Calculated properties

When CeFe₂Si₂ [I4/mmm] is calculated with r²SCAN, the mass per unit volume is 6.34 g/cm^3, the cohesive energy is 5.03 eV atom⁻¹ and the total density of states (TDOS) at EF is 0.86 per eV per atom.
When La₂CoSnO₆ [P2₁/c] is calculated with r2SCAN+U, the mass per unit volume is 6.97 g/cm^3 and the energy relative to competing phases is -5 meV per atom.
When Li₂MnVO₄ [Pc] is calculated with r2SCAN+U, the mass per unit volume is 3.37 g/cm^3.
When CaC₃ [R3̄m] is calculated with r2SCAN+rVV10, the mass per unit volume is 2.08 g/cm^3, the energy relative to competing phases is 52 meV per atom, the cohesive energy is 6.40 eV atom⁻¹ and the total density of states (TDOS) at EF is 0.33 per eV per atom.
When scandium oxysulphide (Sc₂O₂S) [P6₃/mmc] is calculated with r²SCAN, the mass per unit volume is 3.78 g/cm^3, the energy relative to competing phases is -34 meV per atom and the cohesive energy is 6.68 eV atom⁻¹.
When lithium borofluoride (LiBF₄) [I4̄2m] is calculated with r2SCAN+rVV10, the mass per unit volume is 2.63 g/cm^3, the energy relative to competing phases is 33 meV per atom and the cohesive energy is 5.08 eV atom⁻¹. When LiBF4 (P3121) is measured, the density is 1.967 g/cm³.
When Co2TaAl [Fm-3m] is calculated with r²SCAN, the mass per unit volume is 10.42 g/cm^3, the energy relative to competing phases is -102 meV per atom, the cohesive energy is 5.75 eV atom⁻¹ and the total density of states (TDOS) at EF is 0.19 per eV per atom.
When SiNF [Pca2₁] is calculated with r2SCAN+D4, the mass per unit volume is 2.96 g/cm^3 and the energy relative to competing phases is -19 meV per atom.
We ran r²SCAN on antifluorite sodium monoxide and found that its mass per unit volume is 2.48 g/cm^3, its energy relative to competing phases is -383 meV per atom and its cohesive energy is 3.02 eV atom⁻¹. In the lab, Na2O (Fm-3m) shows a density of 2.39 g/cm³ (fluorite, X-ray) and a cohesive energy of 879.04 kJ/mol (atomization enthalpy from thermochemical formation enthalpies).
We ran r²SCAN on NaLiAs₂S₄ [P1] and found that its mass per unit volume is 2.92 g/cm^3, its energy relative to competing phases is 6 meV per atom and its cohesive energy is 3.23 eV atom⁻¹.
We ran r²SCAN on ReO3-type uranic oxide and found that its mass per unit volume is 6.69 g/cm^3, its energy relative to competing phases is -71 meV per atom and its cohesive energy is 6.72 eV atom⁻¹. In experiments on UO3 (Pm-3m), the density is 6.67 g/cm³ (δ, X-ray).
When Rb₂FeF₆ [I4/mmm] is calculated with PBE, the mass per unit volume is 3.45 g/cm^3, the energy relative to competing phases is -44 meV per atom and the cohesive energy is 3.96 eV atom⁻¹.
We ran r2SCAN+U on yttrium iron garnet (Y₃Fe₅O₁₂) [Ia3̄d] and found that its mass per unit volume is 5.15 g/cm^3 and its energy relative to competing phases is -4 meV per atom. When Y3Fe5O12 (Ia-3d) is measured, the density is 5.17 g/cm³ (cubic, single crystal, 298 K).
When Fe2CoGa [P4/mmm] is calculated with r²SCAN, the mass per unit volume is 8.17 g/cm^3, the cohesive energy is 4.29 eV atom⁻¹ and the total density of states (TDOS) at EF is 0.491 per eV per atom.
We ran r²SCAN on SrCuSb [P6₃/mmc] and found that its mass per unit volume is 5.79 g/cm^3, its energy relative to competing phases is -55 meV per atom and its cohesive energy is 3.58 eV atom⁻¹.
We ran r²SCAN on CaAuGa [Pnma] and found that its mass per unit volume is 8.01 g/cm^3, its energy relative to competing phases is 7 meV per atom, its cohesive energy is 3.55 eV atom⁻¹ and its total density of states (TDOS) at EF is 0.41 per eV per atom.
We ran r²SCAN on UCoNiSi₂ [P4/nmm] and found that its mass per unit volume is 9.24 g/cm^3, its energy relative to competing phases is 0 meV per atom, its cohesive energy is 5.50 eV atom⁻¹ and its total density of states (TDOS) at EF is 0.34 per eV per atom.
We ran r²SCAN on BaNiP₂ [Cmcm] and found that its mass per unit volume is 4.84 g/cm^3, its energy relative to competing phases is 29 meV per atom and its cohesive energy is 4.27 eV atom⁻¹.
When Ba₂InBSe₅ [P2/m] is calculated with PBE, the mass per unit volume is 4.57 g/cm^3, the energy relative to competing phases is 59 meV per atom and the cohesive energy is 3.93 eV atom⁻¹.
We ran r²SCAN on CoGaCrO₄ [Imma] and found that its mass per unit volume is 5.62 g/cm^3, its energy relative to competing phases is 5 meV per atom and its cohesive energy is 5.18 eV atom⁻¹.
We ran r²SCAN on Ga₅O₆ [C2/m] and found that its mass per unit volume is 5.71 g/cm^3 and its cohesive energy is 4.64 eV atom⁻¹.
We ran r2SCAN+rVV10 on NaPbTiRuO₆ [F4̄3m] and found that its mass per unit volume is 6.78 g/cm^3, its energy relative to competing phases is 34 meV per atom and its cohesive energy is 5.29 eV atom⁻¹.
We ran r²SCAN on Sr₂CrRuO₆ [R3̄] and found that its mass per unit volume is 6.02 g/cm^3 and its cohesive energy is 5.47 eV atom⁻¹.
We ran r2SCAN+U on FeSbO4 [Pmn21] and found that its mass per unit volume is 5.91 g/cm^3. Experiment gives FeSbO4 (rutile, P42/mnm) a density of 6 g/cm³ (powder).
We ran r2SCAN+rVV10 on rhenium(IV) chloride (ReCl₄) [P1̄] and found that its mass per unit volume is 4.26 g/cm^3, its energy relative to competing phases is 18 meV per atom and its cohesive energy is 3.53 eV atom⁻¹.
When PtRh₂O₄ [P2/m] is calculated with r²SCAN, the mass per unit volume is 9.78 g/cm^3, the energy relative to competing phases is 90 meV per atom, the cohesive energy is 4.72 eV atom⁻¹ and the total density of states (TDOS) at EF is 0.50 per eV per atom.
We ran r2SCAN+rVV10 on PoI2 [C2/m] and found that its mass per unit volume is 6.15 g/cm^3, its energy relative to competing phases is 72 meV per atom and its cohesive energy is 1.91 eV atom⁻¹.
We ran r²SCAN on Sr₂CaSnSe₄ [Cm] and found that its mass per unit volume is 4.58 g/cm^3 and its cohesive energy is 4.24 eV atom⁻¹.
We ran r²SCAN on Cs₂HgSnF₆ [Fm3̄m] and found that its mass per unit volume is 4.95 g/cm^3 and its cohesive energy is 3.66 eV atom⁻¹.
When manganous fluoride (MnF₂) [Fd3̄m] is calculated with r2SCAN+U, the mass per unit volume is 1.60 g/cm^3. Measurements on MnF2 (P42/mnm) find a density of 3.98 g/cm³ (single crystal).
We ran r²SCAN on La₃Sb₂Te [Immm] and found that its mass per unit volume is 6.24 g/cm^3, its energy relative to competing phases is -16 meV per atom, its cohesive energy is 4.87 eV atom⁻¹ and its total density of states (TDOS) at EF is 0.35 per eV per atom.
We ran r²SCAN on TlV₄O₁₀ [C2/m] and found that its mass per unit volume is 4.65 g/cm^3, its energy relative to competing phases is 2 meV per atom, its cohesive energy is 5.68 eV atom⁻¹ and its total density of states (TDOS) at EF is 0.14 per eV per atom.